Simulation summary

- amorphous In-Zn-O with In:Zn = 1:5, nearest metal to an H on metal at interstitial H (charge -1): HSE06 ΔSCF on r2SCAN geometries (remark: not checked against measurements; a learned potential made the glass; most sites probably have a lower form) Zn 2p XPS BE shift variability between sites where the probed atom is Zn (1 SD, n = 8) 0.30 eV
- a-InGaZnO4 obtained at a quenching rate of 3 K ps⁻¹, metal atom (of those within 4 Å) whose 1s level changes most at interstitial H (charge +1): LAK ΔSCF on r2SCAN geometries (remark: not checked against measurements; a learned potential made the glass; most sites include a lasting rearrangement of the glass) Zn 2p XPS BE shift variability between sites where the probed atom is Zn (1 SD, n = 6) 0.36 eV
- amorphous In-Zn-O with In:Zn = 1:3, metal atom (of those within 4 Å) whose 1s level changes most at interstitial H (charge +1): HSE06 ΔSCF on r2SCAN geometries (remark: not checked against measurements; a learned potential made the glass; some sites include a lasting rearrangement of the glass) Zn 2p XPS BE shift variability between sites where the probed atom is Zn (1 SD, n = 15) 0.35 eV
- amorphous Ga-Zn-O with Ga:Zn = 1:5, nearest metal to an H on metal at interstitial H (charge -1): LAK ΔSCF on r2SCAN geometries (remark: not checked against measurements; a learned potential made the glass; some sites include a lasting rearrangement of the glass; most sites probably have a lower form) Zn 2p XPS BE shift variability between sites where the probed atom is Zn (1 SD, n = 7) 0.21 eV